First-principles data

Ruddlesden-Popper Ba4Ti3O10, (001) film at -2% biaxial strain, space group Fmm2 by r2SCAN+rVV10 (remark: not checked against measurements) => energy cost of straining the stress-free cell 123.2 meV per formula unit, ½(σ11 + σ22) in the film plane (positive when tensile) -4.7 GPa
α-cristobalite SiO2(101) surface with 4.9 single silanol groups/nm², reaction Zn-O-H* + SiH(NMe2)3 → Zn-O-SiH(NMe2)2* + HNMe2 (next cycle's ligand exchange; following O-H* + ZnMe2 → O-ZnMe* + CH4 and then O-ZnMe* + H2O → O-Zn(OH)* + CH4; the grafted Zn is bonded to one O and one OH of the surface), 1.63 nm² cell by r2SCAN+rVV10 (remark: the reference surface relaxed to a lower form) => pre-reaction HOMO level of the slab relative to E_vac -7.33 eV, slab LUMO energy relative to vacuum before the reaction step -1.65 eV, change in the slab's outward dipole per supercell on going from the initial surface to the saddle point 0.69 e Å
the reaction AlH* → Al* + H* on Al-terminated Ni2Al3(10-11) by harmonic transition-state theory on RPBE//rev-vdW-DF2 => log₁₀ of the forward rate constant kf (s⁻¹) at 200 °C 7.6, log₁₀ of the forward rate constant kf (s⁻¹) at 300 °C 8.6, log₁₀ of the forward rate constant kf (s⁻¹) at 400 °C 9.2, log10 of the reverse reaction rate per site in s⁻¹ at unit coverages and 300 °C 6.8
the aqueous oxidation of the Si-Si bond of Si(OH)3-SiH2BH3⁻ (a cluster model of boron-doped silicon) by peracetic acid, 3 further explicit waters, etchant at 1 mol/L, an alternative to the lowest path found, one-step oxidation by PBE0-D3(BJ)/SMD//B3LYP-D4 (remark: this method missed its lab check) => Gibbs energy of activation at 25 °C taken as the largest increase from the reactants or any preceding minimum 86.5 kJ mol⁻¹
W_Si close to the Si4O5N2–Si(001) interface, 1.4 Å into the amorphous Si4O5N2 from interface 2, at a site bonded to 1 N + 3 O by HSE (remark: one site in one model; its rebonding leaves an atom further out short of a bond) => net spin magnetic moment in charge state -2 2 μB, length of the shortest bond formed by the W atom, with O, charge state -2 1.903 Å, IAO charge of the W atom, charge state -2 1.31 e, peak single-atom spin from Hirshfeld population analysis, on W, in the -2 charge state 1.42 μB
rutile tin(IV) oxide (#136), Mn at an interstitial site, in the lowest form on its migration path by DD-r2SCAN (remark: the supercell may bias an open shell's anisotropy; not checked against measurements) => lowest principal elastic dipole moment at charge +2 and EF = Ev (positive sign: defect expands the lattice) 8.4 eV, elastic dipole P_mid (intermediate eigenvalue, positive for outward expansion of the crystal), charge +2, EF = VBM 14.2 eV, highest elastic dipole principal value for the defect with charge +2, Fermi level at the top of the valence band (expansion positive) 20.4 eV
amorphous InGaZnO4, In atom (bonded to 5 O and 1 H; to 5 O without the defect; 1.96 Å from the defect) at an O vacancy holding two H (charge 0; as one H on metal and a hydroxyl; the missing O was bonded to 3 In; nearest metals In at 2.0 Å, In at 2.2 Å, In at 2.3 Å, Zn at 3.0 Å and In at 3.2 Å) by r²SCAN (remark: not checked against measurements; a learned potential made the glass; includes a lasting rearrangement of the glass; with the core hole its sign may differ) => In 1s binding energy shift without final-state effects, relative to the In average in the defect-free film 0.15 eV, initial-state ΔBE(In 1s) vs. the same atom without the defect 0.68 eV
cubic diamond (carbon), substitutional Mn dopant, charge +1, spin 1, about C3v symmetry, nucleus: C with 4 C at 1.53 to 1.55 Å, 3.91 Å from the atom with the most spin, mean of 12 alike by r2SCAN on HSE06 geometries (remark: in a test radical the isotropic part was over 25% off the all-electron value) => isotropic ¹³C hyperfine coupling constant -0.63 MHz, dipolar part of the ¹³C hyperfine interaction, (A∥ − A_iso)/2 -0.16 MHz
interstitial H near the interface of amorphous ZrO2 on amorphous Al2O3, 1.9 Å into the amorphous ZrO2 from interface 2, bonded to 1 O at charge +1, bonded to 2 Zr at charge -1 by r²SCAN (remark: one site in one model; a metastable level in HSE06; the H stays a proton, with its electrons on the stack's own atoms; the same calculation in HSE06 missed its lab check) => trap energy ET − EV for the 0/-1 transition, with respect to the a-ZrO2 valence band 2.78 eV
Si–O bond cleavage in the tin silicate cluster model SiF3–OSn(OH)3 by F⁻ in aqueous solution, 3 further explicit waters, etchant at 1 mol/L, associative path by PBE0-D3(BJ)/SMD//B3LYP-D4 (remark: this method missed its lab check; the change with temperature is unreliable; the metal has fewer neighbors than in many solids, so may react far more easily than its film; the metal may hold too few waters; forms with a further bridge, which can be much lower, were left out) => lg(k/s⁻¹) per bond from Eyring theory at 80 °C and c(etchant) = 1 mol/L 8.3
amorphous In-Zn oxide (In:Zn = 1:5), Zn atom (bonded to 4 O; 3.83 Å from the defect) at interstitial H (charge +1; as a hydroxyl; nearest metals Zn at 2.3 Å, Zn at 2.4 Å, Zn at 2.5 Å, Zn at 2.6 Å and Zn at 3.1 Å) by HSE06 on r2SCAN geometries (remark: such values missed their lab check; a learned potential made the glass) => ⁶⁷Zn quadrupolar coupling constant C_Q 24.6 MHz
baddeleyite-type hafnium(IV) oxide, complex of F at the O position and Sc at the Hf position, charge -1, spin 1/2, on the O site with 3 Hf at a mean 2.08 Å, about C1 symmetry, nucleus: O with 4 Hf at 2.12 to 2.28 Å, 2.13 Å from the atom with the most spin by r2SCAN on HSE06 geometries (remark: in a test radical the isotropic part was over 25% off the all-electron value) => ¹⁷O isotropic hyperfine coupling constant -9.52 MHz, electron–nuclear dipolar coupling constant T for ¹⁷O (A∥ = A_iso + 2T) -6.87 MHz
Si substituting for Hf in amorphous Hf41Si11N48, mean over sites by r²SCAN (remark: not checked against measurements; a learned potential made the glass; some hops don't start from their lowest state; sites were chosen for an easy hop of the host's atom) => energy barrier for hopping into an adjacent Hf vacancy 0.76 eV
NiCl2(10-14) with one added NiCl2 unit, reaction Ni(NMe2)2* → Ni(NMe2)2(g) at the added Ni atom (originally bonded to 4 Cl), 1.44 nm² cell by r2SCAN+rVV10 (remark: not checked against measurements; its electronic state is in doubt) => E_des(etch product) 2.39 eV
Te-doped GaSb (F-43m, 2.7×10²⁰ cm⁻³, 1.56% of Sb sites substituted), periodic array of neutral dopants, at the undoped r2SCAN+rVV10 lattice, no spin-orbit coupling by LAK on r2SCAN geometries (remark: the same calculation in HSE06 missed its lab check) => calculated Δ(EC − EV) on doping for the host-like band edges -0.046 eV
a free-standing (011) film of 8 cation layers cut from polar orthorhombic (Pca21) ZrO2, polar axis c, at -3% biaxial strain, with 1 × (OH⁻ added on the positive face and H⁺ added on the negative face) per 36 Å² cell by r2SCAN on r2SCAN+rVV10 geometries (remark: not checked against measurements; the bare film is only metastable; it may have no barrier to the lower form; only metastable) => E_ads per charge pair put on the faces of the bare film by taking up H2O (negative if favourable) -4.221 eV
pristine α-Al2O3(0001), Ti atom (bonded to 4 F, and to 3 O of the surface) of intact adsorbed TiF4, coverage 0.73 per nm² by HSE06 ΔSCF on r2SCAN+rVV10 geometries (remark: not checked against measurements; partly dissociated, with a bond stretched by over 18%; less sure, as electrons probably drifted into a level that the hole pulls down; less sure for a transition metal in a compound) => ΔBE(Ti 2p3/2) vs. gas-phase TiF4 (reference Ti bonded to 4 F) -2.75 eV
adsorbate-free Cu(100) surface, ordered monolayer of the carboxylic acid C7H5F9O2 (R-COOH → RCOO* + ½ H2, R = 1H,1H,2H,2H-perfluorohexyl), 2.25 molecules per nm², 1 per cell by rev-vdW-DF2 (remark: not checked against measurements) => per-molecule reaction energy ΔEr (from the uncoated surface and gaseous reactant, ΔEr < 0 favorable) -1.30 eV, grafting energy per unit area from the vapour onto the ungrafted surface (negative = favourable) -2.9 eV/nm², substrate work function before coating 4.81 eV
Mg-Sn co-doped wurtzite GaN with 12.5% Mg and 12.5% Sn on the cation sites, stress-free, one quasi-random Ga36Mg6Sn6N48 cell by r2SCAN+rVV10 => volume per cation site 23.84 Å³, c/a ratio 1.618, average internal parameter u 0.3787
1H-MoTe2 monolayer, free-standing, with one top-side Te point vacancy and one Nb atom by rev-vdW-DF2 on r2SCAN+rVV10 geometries (remark: not checked against measurements; the top is a crossing of two electronic states; from below, a trap on the path costs more to leave; assumes that the spin changes freely; leaving the opening costs more) => energy barrier for penetration through the sheet from above, measured from the landing site 4.33 eV, crossing barrier from the lower face to the upper face, with the landed adatom as initial state 0.31 eV
splitting of the germanium model compound GeH2(GeH3)-GeH3 at the Ge-Ge bond by the OH⁻ anion in water, no further explicit waters, etchant at 1 mol/L, associative path by ωB97M-V/C-PCM//B3LYP-D4 (remark: this method missed its lab check; with so few waters the separated reactants lie too high, so the etchant seems too reactive) => complexation free energy at 25 °C (reactant complex minus separated reactants) 20.6 kJ mol⁻¹, G_rel of the 1st TS (forming Ge–O bond, 25 °C, zero at separated reactants) 15.4 kJ mol⁻¹, ΔG(INT1, adduct) at 25 °C relative to separated reactants 4.6 kJ mol⁻¹, Gibbs energy change from the separated reactants to transition state 2 (Ge–Ge bond scission) at 25 °C 31.9 kJ mol⁻¹, relative Gibbs energy ΔG of INT2 (bond cleaved, incoming group bound to the central atom, 25 °C, separated reactants as zero) -7.5 kJ mol⁻¹, Gibbs free energy change at 25 °C from the isolated reactants to the third transition state (transfer of hydrogen) 43.2 kJ mol⁻¹
CN adlayer on the Al/Cu-terminated (001) surface of η2-CuAl (axis setting b < c < a), 1.23 nm² cell by RPBE//rev-vdW-DF2 (remark: not checked against measurements; the surface itself rearranges) => Ē_f per adsorbate (θ = 5.7 nm⁻², zero of energy: CH4(g), NH3(g), H2(g)) 2.71 eV
SnS-type monolayer SiGeTe2 with Si and Te in the upper half and Ge and Te in the lower half, relaxed from a polar start by HSE06 on r2SCAN+rVV10 geometries (remark: not checked against measurements; another form is lower than the polar one) => 2D polarization (in-plane) 416 pC/m, electrostatic potential difference (top vacuum minus bottom vacuum) -0.216 V, cation effective charge over the full polar displacement 6.6 e
Al3Ru2 (#139), Ni at the Ru position, rich limits set by the pure elements or spontaneous vacancies, ignoring other compounds by optB86b-vdW on r2SCAN geometries (remark: not checked against measurements) => heat of solution of bulk nickel at the Ru-rich limit 0.29 eV, heat of solution of bulk nickel at the Al-rich limit -1.38 eV